DFT results

Within GGA-PBE, Hf2PdH2 (I4/mmm) ((001) biaxial strain, ε∥ = +3%, ε⊥ = 0) is found to have an average distance from each atom to its closest neighbor of 2.279 Å, a minimum first-shell distance around Hf of 2.122 Å and a longest Hf–neighbour distance in the first coordination sphere of 2.122 Å.
TaW4C5 (P-6m2) ((0001) biaxial strain, ε∥ = +4.5%, ε⊥ = 0) was studied in GGA-PBEsol, where its average distance from each atom to its closest neighbor equals 2.248 Å, its minimum first-shell distance around W equals 2.227 Å and its longest W–neighbour distance in the first coordination sphere equals 2.268 Å.
Ga3PAs2 (I-4m2) (on the lattice of In3PAs2) was studied in GGA-PBE, where its average distance from each atom to its closest neighbor equals 2.637 Å and its average nearest-neighbor distance at the 4-coordinate Ga site equals 2.647 Å.
A 2D sheet of HfSnS2Se2 (ε_biax = +3% in plane) was studied in GGA-PBEsol, where its average distance from each atom to its closest neighbor equals 2.610 Å, its separation of the outermost nuclei along the surface normal equals 3.175 Å, its minimum first-shell distance around S equals 2.566 Å and its longest S–neighbour distance in the first coordination sphere equals 2.607 Å.
Within PBE+D3(BJ), Mo2S3Te (P3m1) (+4.5% axial strain along [0001] at fixed cross-section) is found to have an average distance from each atom to its closest neighbor of 2.462 Å, a minimum first-shell distance around Mo of 2.399 Å and a longest Mo–neighbour distance in the first coordination sphere of 2.709 Å.
Within GGA-PBE, C54-titanium disilicide ((001) biaxial strain, ε∥ = +2.4%, ε⊥ = 0) is found to have an average distance from each atom to its closest neighbor of 2.562 Å, a minimum first-shell distance around Ti of 2.576 Å and a longest Ti–neighbour distance in the first coordination sphere of 2.846 Å.
InGa2AlAs4 (Pm) (+2.4% axial strain along [010] at fixed cross-section) was studied in GGA-PBEsol, where its average distance from each atom to its closest neighbor equals 2.485 Å, its minimum first-shell distance around As equals 2.454 Å and its longest As–neighbour distance in the first coordination sphere equals 2.632 Å.
A sheet of WMoS4 (+1% biaxial strain in its plane) was studied in GGA-PBE, where its average distance from each atom to its closest neighbor equals 2.421 Å, its separation of the outermost nuclei along the surface normal equals 3.114 Å, its minimum first-shell distance around Mo equals 2.423 Å and its longest Mo–neighbour distance in the first coordination sphere equals 2.430 Å.
A 2D sheet of AuGaSeTe was studied in GGA-PBEsol, where its average distance from each atom to its closest neighbor equals 2.527 Å, its separation of the outermost nuclei along the surface normal equals 4.318 Å, its lattice constant a equals 4.141 Å and its average nearest-neighbor distance at the 4-coordinate Au site equals 2.468 Å.
Within GGA-PBEsol, ScAl3N4 (C2/m) (fixed GaAl3N4 cell) is found to have an average distance from each atom to its closest neighbor of 1.874 Å and an average nearest-neighbor distance at the 3-coordinate Sc site of 2.006 Å.
BiCu3S3 (R-3) ((0001) biaxial strain, ε∥ = +1.6%, ε⊥ = 0) was studied in GGA-PBEsol, where its average distance from each atom to its closest neighbor equals 2.404 Å, its minimum first-shell distance around Bi equals 2.854 Å and its longest Bi–neighbour distance in the first coordination sphere equals 2.857 Å.
Within GGA-PBEsol, perovskite-type rubidium niobate (Amm2) (-1.2% [001] uniaxial strain) (remark: doubtful) is found to have an average distance from each atom to its closest neighbor of 2.082 Å and a minimum first-shell distance around O of 1.875 Å.
A 2D sheet of vanadium diselenide (+1.5% uniaxial strain along the shortest lattice vector) was studied in GGA-PBE, where its average distance from each atom to its closest neighbor equals 2.494 Å, its separation of the outermost nuclei along the surface normal equals 3.141 Å, its minimum first-shell distance around V equals 2.494 Å, its longest V–neighbour distance in the first coordination sphere equals 2.506 Å and its in-plane transverse strain equals -0.205 %.
Within r²SCAN, a 2D sheet of tungsten diselenide (fixed WS2 cell) is found to have an average distance from each atom to its closest neighbor of 2.510 Å, a separation of the outermost nuclei along the surface normal of 3.421 Å and an average nearest-neighbor distance at the 3-coordinate Se site of 2.510 Å.
Within GGA-PBEsol, Zn2TeSe (R-3m) (fixed Mn2TeSe cell) is found to have an average distance from each atom to its closest neighbor of 2.695 Å and an average nearest-neighbor distance at the 6-coordinate Zn site of 2.733 Å.
Within r²SCAN, NiAs-type nickel bismuthide (P6_3/mmc) (+2% axial strain along [0001] at fixed cross-section) is found to have an average distance from each atom to its closest neighbor of 2.698 Å, a minimum first-shell distance around Ni of 2.668 Å and a longest Ni–neighbour distance in the first coordination sphere of 2.728 Å.
Within GGA-PBEsol, a 2D sheet of antimony trisulfide is found to have an average distance from each atom to its closest neighbor of 2.692 Å, a separation of the outermost nuclei along the surface normal of 6.469 Å, a lattice constant a of 3.855 Å and an avg. 1NN shell distance (S site) of 2.755 Å.
Mg2YCAs (P4mm) (fixed Mg2YCP cell) was studied in r²SCAN, where its average distance from each atom to its closest neighbor equals 2.295 Å and its average nearest-neighbor distance at the 8-coordinate As site equals 2.919 Å.
A 2D sheet of TaWTe4 (ε_biax = +3% in plane) was studied in GGA-PBE, where its average distance from each atom to its closest neighbor equals 2.775 Å, its separation of the outermost nuclei along the surface normal equals 3.685 Å, its minimum first-shell distance around Ta equals 2.807 Å and its longest Ta–neighbour distance in the first coordination sphere equals 2.847 Å.
SnGe (Fmmm) (+2.25% shear strain between [010] and [100]) was studied in GGA-PBE, where its average distance from each atom to its closest neighbor equals 2.728 Å, its minimum first-shell distance around Ge equals 2.598 Å and its longest Ge–neighbour distance in the first coordination sphere equals 2.859 Å.
Within GGA-PBE, V3Cr3Ga2 (Pmm2) ([001]–[010] shear strain: +1.12%) is found to have an average distance from each atom to its closest neighbor of 2.375 Å, a minimum first-shell distance around Cr of 2.237 Å and a longest Cr–neighbour distance in the first coordination sphere of 2.896 Å.
Within GGA-PBE, ZnFe2HfO6 (R3) ([0001]–[11-20] shear strain: +1.5%) is found to have an average distance from each atom to its closest neighbor of 1.969 Å, a minimum first-shell distance around O of 1.946 Å and a longest O–neighbour distance in the first coordination sphere of 2.280 Å.
Within GGA-PBEsol, bcc iron (Im-3m) (+2.25% axial strain along [110] at fixed cross-section) is found to have an average distance from each atom to its closest neighbor of 2.427 Å, a minimum first-shell distance around Fe of 2.427 Å and a longest Fe–neighbour distance in the first coordination sphere of 2.464 Å.
Pb3ZnO4 (Cm) (on the lattice of Sn3ZnO4) was studied in rev-vdW-DF2, where its average distance from each atom to its closest neighbor equals 2.207 Å and its average nearest-neighbor distance at the 4-coordinate Pb site equals 2.305 Å.
CuTlO2 (R-3m) was studied in GGA-PBE (remark: doubtful), where its average distance from each atom to its closest neighbor equals 2.292 Å, its lattice parameter c equals 15.90 Å and its average nearest-neighbor distance at the 6-coordinate Cu site equals 2.242 Å.
Within PBE+D3(BJ), TiSeTe (P63mc) (on the lattice of MoSeTe) is found to have an average distance from each atom to its closest neighbor of 2.593 Å and an average nearest-neighbor distance at the 6-coordinate Ti site of 2.640 Å.
Within GGA-PBEsol, a sheet of W2SeTe3 (+1.5% biaxial strain in its plane) is found to have an average distance from each atom to its closest neighbor of 2.687 Å, a separation of the outermost nuclei along the surface normal of 4.128 Å, a minimum first-shell distance around Te of 2.694 Å and a longest Te–neighbour distance in the first coordination sphere of 2.799 Å.
SiSn (R3m) (-2.25% axial strain along [11-20] at fixed cross-section) was studied in GGA-PBE, where its average distance from each atom to its closest neighbor equals 2.540 Å, its minimum first-shell distance around Sn equals 2.592 Å and its longest Sn–neighbour distance in the first coordination sphere equals 2.863 Å.
Within GGA-PBE, Sr2TiSnO6 (I4/m) (+3% axial strain along [001] at fixed cross-section) is found to have an average distance from each atom to its closest neighbor of 2.138 Å, a minimum first-shell distance around Sr of 2.663 Å and a longest Sr–neighbour distance in the first coordination sphere of 3.145 Å.
Within GGA-PBEsol, sodium silicide (C2/c) ((001) biaxial strain, ε∥ = +2.4%, ε⊥ = 0) is found to have an average distance from each atom to its closest neighbor of 2.671 Å, a minimum first-shell distance around Si of 2.397 Å and a longest Si–neighbour distance in the first coordination sphere of 2.480 Å.
W3MoS8 (P-6m2) ((0001) biaxial strain, ε∥ = +4.5%, ε⊥ = 0) was studied in PBE+D3(BJ), where its average distance from each atom to its closest neighbor equals 2.439 Å, its minimum first-shell distance around Mo equals 2.436 Å and its longest Mo–neighbour distance in the first coordination sphere equals 2.436 Å.
Within LDA, Ba2ZrTiO6 (I4mm) (on the lattice of Pb2ZrTiO6) is found to have an average distance from each atom to its closest neighbor of 2.131 Å and an average nearest-neighbor distance at the 8-coordinate Ba site of 2.835 Å.